According to r2SCAN+rVV10, K2S2Te (Cmc2_1, orthorhombic) has a formation energy from the elements of -1.0 eV per atom.
According to LDA, O5Sc2Zr (P-1, triclinic) has a formation energy from the elements of -3.9 eV per atom.
At the r2SCAN level, CuNbTi2 (Fm-3m, cubic) shows a net magnetization of 0.0 μB per atom.
At the r2SCAN, from the optical spectrum level, full-Heusler Pd2SnY shows a plasma frequency ωp of the free electrons of 4.56 eV.
According to r2SCAN, of the electrons alone, at long wavelengths, BaClN3 (P2_1/m, monoclinic) has a birefringence of 0.332 and an index of refraction of 1.769.
At the r2SCAN+rVV10 level, F6SbTl (R-3, rhombohedral) shows a formation energy from the elements of -2.5 eV per atom.
According to r2SCAN, CaH2Pd (P4/mmm, tetragonal) has a formation energy from the elements of -0.6 eV per atom.
According to r2SCAN with spin-orbit coupling, Bi4Hf3Pd4 (Amm2, orthorhombic) has a r²SCAN band gap including spin–orbit coupling of 0.20 eV.
At the HSE06 level, BeCN2 (I-4m2, tetragonal) shows a calculated minimum direct band gap of 5.61 eV and a mass per unit volume of 2.15 g cm⁻³.
At the r2SCAN+rVV10 level, CdTe (P6_422, hexagonal) shows a net magnetization of 0.0 μB per atom.
According to HSE06, As4Ba3CuTa (Pmc2_1, orthorhombic) has a calculated band gap of 1.6 eV.
At the r2SCAN+rVV10, at 0 K, by one route level, AlHO5S (C2/c, monoclinic) shows a spontaneous electric polarisation (Ps) of 0.0 μC/cm2.
In the lab, OTi2 (P-3m1) shows a density of 5 g/cm³ (hexagonal, X-ray density). At the r2SCAN+rVV10 level, anti-CdI2-type OTi2 shows a mass per unit volume of 5.14 g cm⁻³, a decomposition energy ΔEd (compound minus competing phases) of 8 meV/atom, a crystal binding energy relative to isolated atoms of 6.25 eV per atom and a Fermi-level density of states of 0.31 per eV per atom.
At the r2SCAN+rVV10 level, CuGaHf2Sb2 (P-4m2, tetragonal) shows a mean atomic volume of 20 Å3/atom.
According to HSE06, AgCl6InMg (P312, trigonal) has a calculated minimum direct band gap of 3.96 eV.
According to r2SCAN, Bi2Ca3O12Ti3 (Ia-3d, cubic) has a formation energy from the elements of -2.8 eV per atom.
At the r2SCAN level, NiS2Th (P3m1, trigonal) shows an electronic contribution to the dielectric constant of 13.99, a frequency of the lowest-lying optical mode of 94 cm⁻¹, a highest Γ-point phonon frequency including LO–TO splitting of 335 cm⁻¹, a maximum refractive index n over all polarization directions of 3.80 and a mean Born dynamical charge on Ni of -1.29 e.
According to Boltzmann equation in PET-MAD, on a structure that the potential relaxed and DFT didn't, ClNZr (Pmmn, orthorhombic) (temperature: 300) has a Λ50 at 300 K (phonon BTE, MLIP) of 13.9 nm.
At the PBEsol level, RuB (P-6m2) shows an electron-phonon resistivity at 300 K along the direction of highest conductivity of 4.76 μΩ-cm, a ρ_max/ρ_min over crystal directions of 3.65 and an electrical resistivity of a square nanowire 8 nm wide at 300 K of 10.8 μΩ-cm.
According to r2SCAN, FePSc (Pnma, orthorhombic) has a net magnetization of 0.7 μB per atom.
At the r2SCAN+rVV10, from the optical spectrum level, BrCoSe (Pmmn, orthorhombic) shows a plasma frequency ωp of the free electrons of 1.63 eV.
According to r2SCAN+rVV10, I3Tl (R-3m, rhombohedral) has a frequency of the lowest-lying optical mode of -14 cm⁻¹ and a highest Γ-point phonon frequency including LO–TO splitting of 167 cm⁻¹.
At the r2SCAN level, HgSiSr (P6_3/mmc, hexagonal) shows a mass per unit volume of 6.68 g cm⁻³, a decomposition energy ΔEd (compound minus competing phases) of 11 meV/atom, a crystal binding energy relative to isolated atoms of 2.80 eV per atom and a Fermi-level density of states of 0.19 per eV per atom.
According to r2SCAN, CuLa4LiO8 (Cmmm, orthorhombic) has a conduction-band effective mass of 2.99 m_0.